Computed values

| Crystal | Case | Functional | Remark | Activation energy E_a with respect to the adsorbed reactant state [eV] | Relative TS energy (separated reactants = 0) [eV] | E_a,rev (from adsorbed products) [eV] | Overall energy barrier (largest increase from any state to a subsequent one, including desorption) [eV] |
|---|---|---|---|---|---|---|---|
| SiO₂(101) surface in the α-cristobalite phase with a silanol number of 4.9 OH/nm² (single silanols) | etch step (*O)Si(CH3)3 + HCl(g) → *OH + SiCl(CH3)3(g) (HCl breaking the last Si-O back bond), computational cell spanning 1.63 nm² in the surface plane | HSE06-D3(BJ)//r2SCAN+rVV10 with a ωB97M-V cluster correction | r2SCAN+rVV10 missed its lab check on barriers | 1.13 | 0.94 | 1.13 | 1.13 |